Computed values

Crystal  Space group  System  Method  Electron affinity [eV]
copper(II) diselenite (CuSe2O5)  C2/c  (100) surface plane, outermost layer Se, subsurface 2 O, from the bulk band edges  r2SCAN+rVV10  4.3
Cs2Mn(SO4)2·6H2O(10-2) surface  P21/c  outermost layer H, subsurface H and H, from the bulk band edges  HSE06  0.5